| Crystal | Space group | Functional | ΔEf [eV per atom] |
|---|---|---|---|
| Pd2PtSn4 | R-3m | r²SCAN | -0.45 |
| Mg2Au | Pnma | r²SCAN | -0.52 |
| UOCl4 | I4/m | r2SCAN+rVV10 | -2.11 |
| LiRaP | Pnma | r2SCAN+rVV10 | -0.99 |
| Ba2Ag4Sn5 | Immm | r²SCAN | -0.28 |
| Ta4BP | P4/mcc | r²SCAN | -0.68 |
| K3GdAt6 | C2 | r2SCAN+rVV10 | -1.39 |
| T′-phase Nd2CuO4 | - | r2SCAN+U | -2.90 |